At the LDA level, B substituting for Ge in ZnGePAs (I212121) (1 in 8) (remark: doubtful: it includes the strain energy of another functional's geometry) shows a substitution energy E_sub of 0.70 eV.
At the r²SCAN+SOC level, PdAsS (001) (P213) (11.8 Å thick film) (remark: doubtful: the gap is so narrow that the bands may be crossed or inverted) shows a theoretical minimum vertical band gap of 0.242 eV.
At the PET-OMAD-S (machine-learned potential) level, SrRhZnIn (R3m) shows a bulk modulus B of 51 GPa.
According to r2SCAN, the Bi_Sb defect in YbCuSb (Cmc21) (substitution level 1/8) has a near-Fermi-level density of states (DOS, window half-width ≈ 0.4 eV) of 0.059 states/eV per atom.